Calculated properties

RPBE + transition-state theory with a kT/h prefactor gives the •Si≡O3 defect near the interface of SiO2 on Si-strained Si0.5Ge0.5(001) (3.6 Å into the amorphous SiO2 from interface 2, total charge 0, reaction: Si-H + HF → Si-F + H2) (remark: one path at one site in one model; not checked against measurements) a log10 of the zero-point-corrected reverse rate per second (at 125 °C) of -21.9 and a log10 of the zero-point-corrected reverse rate per second (at 400 °C) of -7.4.

r2SCAN+rVV10 + transition-state theory with a kT/h prefactor gives three-coordinated Si defect (2 × Si, 1 × O neighbors) near the interface of Si(001) with Al2O3 (0.6 Å into the Si from interface 2, the lower (001) face of Si against Al2O3, total charge 0, reaction: Si• + HF → Si-F + H) (remark: one path at one site in one model; the released atom ends up bonded, not free; an end point may not be fully relaxed; more than one step, with one saddle converged; not checked against measurements) a log10 of the zero-point-corrected reverse rate per second (at 125 °C) of -8.8 and a log10 of the zero-point-corrected reverse rate per second (at 400 °C) of 0.3.

r2SCAN + transition-state theory with a kT/h prefactor gives an O vacancy near the interface of Al-doped HfO2/SiO2 on Si(001) (0.2 Å into the amorphous HfO2 from interface 3, the second interface of SiO2 with HfO2, total charge +1, reaction: H in the O vacancy → the vacancy + H on a nearby anion) (remark: one path at one site in one model; an end point may not be fully relaxed; the products have a lower arrangement; not checked against measurements) a log10 of the zero-point-corrected reverse rate per second (at 125 °C) of 9.3 and a log10 of the zero-point-corrected reverse rate per second (at 400 °C) of 11.0.

LC-ωPBE + transition-state theory with a kT/h prefactor predicts that a Si dangling bond (three O back bonds) near the interface of SiO2 with the polar faces of 4H-SiC (4.6 Å into the amorphous SiO2 from interface 1, the Si face, (0001), of 4H-SiC against SiO2, total charge 0, reaction: Si• + H2S → Si-SH + H) (remark: one path at one site in one model; an end point may not be fully relaxed; not checked against measurements) has a log10 of the zero-point-corrected reverse rate per second (at 125 °C) of 10.4 and a log10 of the zero-point-corrected reverse rate per second (at 400 °C) of 11.7.

HSE06+D3(BJ) + transition-state theory with a kT/h prefactor gives an S vacancy near the interface of amorphous HfO2 on monolayer MoS2 (1.5 Å into the monolayer MoS2 from interface 2, total charge +1, reaction: H in the S vacancy → the vacancy + H on a nearby anion) (remark: one path at one site in one model; the products have a lower arrangement; not checked against measurements) a log10 of the zero-point-corrected reverse rate per second (at 125 °C) of -17.5 and a log10 of the zero-point-corrected reverse rate per second (at 400 °C) of -4.8.

HSE06 + transition-state theory with a kT/h prefactor predicts that a Si dangling-bond defect with mixed Si2O back-bonding near the Si(001)-SiO2 interface (model 3) (0.7 Å into the Si from interface 2, total charge 0, reaction: Si• + H2O → Si-OH + H) (remark: one path at one site in one model; the bonds that change differ from those named; the released atom ends up bonded, not free; only one step of a longer route, starting from an intermediate; not checked against measurements) has a log10 of the zero-point-corrected reverse rate per second (at 125 °C) of 2.9 and a log10 of the zero-point-corrected reverse rate per second (at 400 °C) of 7.2.

HSE06 + transition-state theory with a kT/h prefactor predicts that the •Si≡O3 defect near the interface of SiO2 on Si-strained Si0.75Ge0.25(110) (4.3 Å into the amorphous SiO2 from interface 2, total charge 0, reaction: Si-Cl + H2O → Si-OH + HCl) (remark: one path at one site in one model; an end point may not be fully relaxed; not checked against measurements) has a log10 of the zero-point-corrected reverse rate per second (at 125 °C) of 5.8 and a log10 of the zero-point-corrected reverse rate per second (at 400 °C) of 9.0.